Calculated properties

- Th2NiP2 (space group P63/mmc), (10-14) surface, no spin: DFT-r2SCAN surface energy γ 1.5 J m⁻²
- (211)-oriented Ti₃Pt surface (space group Pm-3n): DFT-r2SCAN surface energy γ 2.3 J m⁻²
- CF4 (space group C2/c), (31-1) surface: r2SCAN+rVV10 surface energy γ 0.1 J m⁻²
- (21-31)-oriented Ti₆GeN surface (space group R-3m): DFT-r2SCAN surface energy γ 2.3 J m⁻²